Calculated properties

NiCrAs [P-62m]
functional: DFT (r2SCAN)
absorption of a small sphere in water (400 to 700 nm): 15 μm²/μm³
absorption of a small sphere in water (700 to 1350 nm): 5.0 μm²/μm³

Pt5IrTi2 [Pbam]
functional: DFT (r2SCAN)
absorption of a small sphere in water (400 to 700 nm): 5.8 μm²/μm³
absorption of a small sphere in water (700 to 1350 nm): 2.8 μm²/μm³

Cs3Pb4Cl12 [Im-3]
functional: r2SCAN+rVV10
absorption of a small sphere in water (400 to 700 nm): 3.6 μm²/μm³
absorption of a small sphere in water (700 to 1350 nm): 1.5 μm²/μm³

YCuGa3 [I4mm]
functional: DFT (r2SCAN)
absorption of a small sphere in water (400 to 700 nm): 11 μm²/μm³
absorption of a small sphere in water (700 to 1350 nm): 4.6 μm²/μm³

LaCuGa2Si [Imm2]
functional: DFT (r2SCAN)
absorption of a small sphere in water (400 to 700 nm): 12 μm²/μm³
absorption of a small sphere in water (700 to 1350 nm): 4.8 μm²/μm³

ZrMgSc [P4/nmm]
functional: DFT (r2SCAN)
absorption of a small sphere in water (400 to 700 nm): 15 μm²/μm³
absorption of a small sphere in water (700 to 1350 nm): 4.4 μm²/μm³

AlZn2Au3 [Cmmm]
functional: DFT (r2SCAN)
absorption of a small sphere in water (400 to 700 nm): 10 μm²/μm³
absorption of a small sphere in water (700 to 1350 nm): 3.1 μm²/μm³

GdCoC2 [Amm2]
functional: DFT (r2SCAN)
absorption of a small sphere in water (400 to 700 nm): 13 μm²/μm³
absorption of a small sphere in water (700 to 1350 nm): 6.6 μm²/μm³

CuMg4Sr [Pmma]
functional: DFT (r2SCAN)
absorption of a small sphere in water (400 to 700 nm): 17 μm²/μm³
absorption of a small sphere in water (700 to 1350 nm): 4.1 μm²/μm³

In3AgPd2Y2La [Amm2]
functional: DFT (r2SCAN)
absorption of a small sphere in water (400 to 700 nm): 17 μm²/μm³
absorption of a small sphere in water (700 to 1350 nm): 4.8 μm²/μm³

Al3Zn4 [C2/m]
functional: DFT (r2SCAN)
absorption of a small sphere in water (400 to 700 nm): 4.2 μm²/μm³
absorption of a small sphere in water (700 to 1350 nm): 1.5 μm²/μm³

In2MgCa2 [C2/m]
functional: DFT (r2SCAN)
absorption of a small sphere in water (400 to 700 nm): 26 μm²/μm³
absorption of a small sphere in water (700 to 1350 nm): 5.0 μm²/μm³

Au6LaSr2 [P6/mmm]
functional: DFT (r2SCAN)
absorption of a small sphere in water (400 to 700 nm): 26 μm²/μm³
absorption of a small sphere in water (700 to 1350 nm): 11 μm²/μm³

Pd3Nb12Ta [Pmmm]
functional: DFT (r2SCAN)
absorption of a small sphere in water (400 to 700 nm): 11 μm²/μm³
absorption of a small sphere in water (700 to 1350 nm): 2.8 μm²/μm³

AlZn6Ag5 [C2/m]
functional: DFT (r2SCAN)
absorption of a small sphere in water (400 to 700 nm): 10 μm²/μm³
absorption of a small sphere in water (700 to 1350 nm): 2.4 μm²/μm³

ZnMg2La [F-43m]
functional: DFT (r2SCAN)
absorption of a small sphere in water (400 to 700 nm): 13 μm²/μm³
absorption of a small sphere in water (700 to 1350 nm): 4.7 μm²/μm³

AlY2Ca [P4/mmm]
functional: DFT (r2SCAN)
absorption of a small sphere in water (400 to 700 nm): 25 μm²/μm³
absorption of a small sphere in water (700 to 1350 nm): 5.7 μm²/μm³

Sc2Co2In [Cmmm]
functional: DFT (r2SCAN)
absorption of a small sphere in water (400 to 700 nm): 14 μm²/μm³
absorption of a small sphere in water (700 to 1350 nm): 6.1 μm²/μm³

Nb2Ni2Pd [P4/mbm]
functional: DFT (r2SCAN)
absorption of a small sphere in water (400 to 700 nm): 8.1 μm²/μm³
absorption of a small sphere in water (700 to 1350 nm): 4.3 μm²/μm³

Ga4Pd3IrCa2 [P-4m2]
functional: DFT (r2SCAN)
absorption of a small sphere in water (400 to 700 nm): 26 μm²/μm³
absorption of a small sphere in water (700 to 1350 nm): 4.5 μm²/μm³

InIr5Sc2B2 [P4/mbm]
functional: DFT (r2SCAN)
absorption of a small sphere in water (400 to 700 nm): 11 μm²/μm³
absorption of a small sphere in water (700 to 1350 nm): 4.0 μm²/μm³

Ir3MgB4 [Cmcm]
functional: DFT (r2SCAN)
absorption of a small sphere in water (400 to 700 nm): 9.2 μm²/μm³
absorption of a small sphere in water (700 to 1350 nm): 5.3 μm²/μm³

Rh4TiMg2Ge [P4/mmm]
functional: DFT (r2SCAN)
absorption of a small sphere in water (400 to 700 nm): 11 μm²/μm³
absorption of a small sphere in water (700 to 1350 nm): 5.0 μm²/μm³

NiHfSi2 [Immm]
functional: DFT (r2SCAN)
absorption of a small sphere in water (400 to 700 nm): 13 μm²/μm³
absorption of a small sphere in water (700 to 1350 nm): 5.4 μm²/μm³